Formula & Method & Remark & Result \\
\hline
one adsorbed Au atom on an Ag(111) substrate & r²SCAN+rVV10 & - & shortest distance to an Ag atom at the transition state of the lowest-barrier hop 2.64 Å; adatom z coordinate at the saddle point of the easiest hop, with the clean surface's topmost atom at z = 0 2.02 Å; Bader charge in the transition state (TS) of the easiest hop -0.32 e; abs(m_s) of the adatom from Hirshfeld partitioning, saddle point of the lowest-barrier hop 0.00 μB \\
a single Ag adatom on one layer of pseudomorphic Ag on Mo(110) & r²SCAN+rVV10 & the clean slab's structure differs between functionals; the added element's arrangement is assumed & distance to the closest Ag atom at the energetically most favorable site 2.69 Å; adatom z coordinate at its ground-state site, with the clean surface's topmost atom at z = 0 2.04 Å; q_Bader at the most stable adsorption site -0.01 e; size of the adatom's Hirshfeld spin moment at its lowest-energy binding site 0.00 μB \\